Neutral interstitial C (C_i) in Zr2Nb2C3 (No. 160) (28-atom cell) was studied in DFT (r2SCAN), where its maximum atomic displacement in the host lattice equals 0.077 angstrom.
Within hybrid DFT (HSE06), Rb2SnZn2Te4(010) (No. 12) (6.7 Å film) is found to have a conduction band minimum below the vacuum level of 1.74 eV.
Within DFT-PBEsol, Ag2FeSnSeS3 (No. 31) (remark: not the ground state) is found to have a density of states N(E) averaged over approximately EF ± 0.4 eV of 0.363 states/eV per atom, a DOS spin polarization near EF of -65.98 %, a maximum local spin moment of 3.114 μB and an energy relative to the composition-weighted average of Ag2FeSnSe4 and Ag2FeSnS4 in their Pmn21 forms of 3.189 meV per atom.
kagome iron monogermanide(10-11) (10.6 Å film) was studied in hybrid DFT (HSE06), where its net magnetic moment μ equals 1.24 μB per atom.
A film, in (11-20) orientation, of CaNiSi2 (about 8 Å thick (on the ordered crystal's own axes), with Sr for the outermost Ca) was studied in SG4, where its work function equals 3.30 eV.
FeSeS (No. 14) was studied in PET-OMat-S (machine-learned potential), where its isotropic shear modulus μ (Hill approximation) equals 104.2 GPa, its Hill-averaged Young's modulus equals 248.2 GPa, its ν_VRH equals 0.191, its polycrystalline longitudinal sound velocity equals 6.671 km/s, its vt (polycrystal) equals 4.123 km/s and its ΘD (elastic) equals 548.1 K.
NbAgIn (No. 63) was studied in DFT (r2SCAN), where its density of states N(E) averaged over approximately EF ± 0.4 eV equals 0.839 states/eV per atom.
Within DFT (r2SCAN), a nanosheet of niobium(IV) sulfide (No. 160) (1 layer) is found to have a work function of 5.42 eV.
Within DFT (LDA), GeSnC3 (No. 44) is found to have a density of states N(E) averaged over approximately EF ± 0.4 eV of 0.147 states/eV per atom.
Within DFT-PBEsol, Hg substituting for Al (site 8 of 15) in Co4Al13 (Pnnm) (1 in 78) is found to have a density of states N(E) averaged over approximately EF ± 0.4 eV of 0.314 states/eV per atom.
A neutral Sr interstitial in SrCa3Zn (Cm) (30-atom cell) was studied in hybrid DFT (HSE06), where its density of states N(E) averaged over approximately EF ± 0.4 eV equals 0.867 states/eV per atom.
Within DFT (r2SCAN), a Br atom occupying a Se lattice site (BrSe) in BaYAgS2Se (No. 63) (1 in 6) is found to have a lattice constant a of 4.130 angstrom, a b of 14.15 angstrom, a unit-cell parameter c of 10.65 angstrom, an average distance from the dopant site to its 6 nearest neighbors of 3.053 angstrom and a per-atom volume change ΔV/V0 of 0.733 %.